{"formula": "4H-SiC", "sg": "P63mc", "case": "As on Si's site next to Mg on Si's site, 4H polytype, charge +1, spin 1, on the hexagonal site of Si and the quasi-cubic site of Si, about Cs symmetry, nucleus: C with 3 Si at 1.85 to 1.86 Å and 1 Mg at 2.13 Å, with the most spin", "xc": "HSE", "¹³C Fermi contact term a [MHz]": 20.9, "anisotropic ¹³C HFC A_aniso (A∥ = A_iso + 2A_aniso) [MHz]": 24.0, "spin density integrated over the atom's Voronoi cell [electrons]": 0.510, "s-orbital spin population in the atom's PAW sphere [electrons]": 0.015, "N_p↑ − N_p↓ in the atom's PAW sphere [electrons]": 0.274}
{"formula": "C", "sg": "Fd-3m", "case": "vacancy-Be pair (VC–BeC), charge -2, spin 1, about C3v symmetry, nucleus: C with 4 C at 1.54 to 1.56 Å, 2.47 Å from the atom with the most spin, mean of 3 alike", "xc": "DD-PBE0 on HSE06 geometries", "¹³C Fermi contact term a [MHz]": 11.7, "anisotropic ¹³C HFC A_aniso (A∥ = A_iso + 2A_aniso) [MHz]": 1.67, "spin density integrated over the atom's Voronoi cell [electrons]": 0.025}